{"formula": "InGaZnO₄ in the amorphous state", "case": "O atom (neighbours Ga at 1.79 Å (which has 4 O), Zn at 1.90 Å (5 O), Zn at 2.05 Å (5 O)), defect-free quenched configuration #3, spectral broadening 1 eV, measured ZnO peak used as the energy calibration standard", "xc": "r2SCAN with half a core hole", "remark": "not checked against measurements; a learned potential made the glass", "oxygen K-edge photoabsorption cross section at peak 1 of 3 [Mb]": 0.91, "cross section at the 2nd of 3 maxima in the O K-edge NEXAFS [Mb]": 0.83, "σ_abs at the 3rd of 3 O K-edge peaks [Mb]": 0.59}